formula & space group & system & theory & remark & result \\
\hline
LiPd₂Cu & No. 225 & on the lattice of LiPd2Ge & PW91+SOC & - & calculated energy band gap 0.00 eV \\
MoSiC2 & P63mc & - & LDA & - & average DOS within approximately ±0.2 eV of the Fermi level 0.356 states/eV per atom \\
LaSc₂S₄Br & No. 123 & - & GGA-PBE & - & elastic Debye temperature θD 242.7 K \\
HgCl & No. 139 & - & HSE06@PBE & - & calculated lowest direct bandgap 3.848 eV \\
CdZnTe₂ & No. 156 & - & GW (G0W0 from LDA) & - & calculated lowest direct bandgap 1.192 eV \\
red lead (Pb₃O₄) & - & +2% uniaxial strain along [100], other dimensions held & PET-OMAD-S (machine-learned potential) & - & strain energy Es 0.852 meV per atom; uniaxial stress (+ tensile, − compressive) 0.718 GPa \\
BaSrO₂ & No. 123 & - & AM05 & - & volume per atom 19.2 A^3/atom \\
MnGe4Se2Te3 & I4mm & +2% uniaxial strain along [001], other dimensions held & GGA-PBE & doubtful & net spin moment 0.49 Bohr magnetons per atom \\